According to DFT-LDA, trigonal Al2BiLaO6 in P-3m1 has a computed smallest direct gap of 2.382 eV. At the DFT (PBEsol) level, rhombohedral BST 50/50 (BaSrTi2O6) in R3m (+2% biaxial strain in (0001), no Poisson relaxation) shows a mean distance to the nearest neighbour of 2.051 Å, a shortest distance from Ti to its first shell of neighbours of 1.883 Å and a longest distance from Ti to its first shell of neighbours of 2.132 Å. According to DFT (PBE), orthorhombic SnBaCs2Br5Cl in Amm2 (remark: doubtful) has a mean electron effective mass of 0.31 electron masses. According to GW (G0W0 from PBE), tetragonal ZnMg3O4 in P4/mmm (pressure: 20 GPa) has a computed smallest direct gap of 6.795 eV. According to DFT (PBE), Au2Pb in Fd-3m has a bulk modulus of 87 GPa. At the DFT (PBE) level, tetragonal hafnium zirconate (HfZrO4) in P-4m2 (-1% [001] uniaxial strain) shows an energy relative to the unstrained cell of 1.046 meV/atom and a uniaxial stress, positive in tension of -2.754 GPa. According to WC, InZr2C MAX phase in P63/mmc (+3% biaxial strain parallel to (0001)) has a density of states within about 0.2 eV of the Fermi level of 0.308 states/eV per atom. According to rVV10, hexagonal Ag4Zr3Ge2 in P-62m (-1% biaxial strain parallel to (0001)) has a computed band gap of 0.00 eV. According to DFT (PBEsol), orthorhombic Ga3PAs2 in Imm2 (fixed In3PAs2 cell) (remark: without LO-TO splitting) has a highest zone-center phonon frequency of 257 cm⁻¹. At the PW91 level, AuCdPb8 in C222 (on the lattice of AuCdIn8) (remark: doubtful) shows a density of states within about 0.2 eV of the Fermi level of 0.359 states/eV per atom. At the AM05 level, hexagonal Ni4GeSn in P-6m2 (pressure: 2.5 GPa) shows a volume of 12.4 Å³ per atom. According to MACE-MPA-0 (machine-learned potential), trigonal CaMn2SbBi in P3m1 has a formation energy of -0.13 eV per atom. According to DFT (PBE), rhombohedral Al2Mg3O6 in R3m has a hole mass (harmonic mean over directions) of 2.812 m_e. At the HSEsol level, trigonal FeLiK2F6 in P-3m1 shows a computed band gap of 4.86 eV. According to rev-vdW-DF2, trigonal TiHfSe2Te2 in P3m1 (-1% biaxial strain parallel to (0001)) has a density of states within about 0.2 eV of the Fermi level of 0.301 states/eV per atom, an energy relative to the unstrained cell of 1.695 meV/atom and a mean in-plane stress, positive in tension of -1.047 GPa. According to r2SCAN meta-GGA, GeSb2Se2Te2 in Imm2 has a formation energy of -0.08 eV per atom.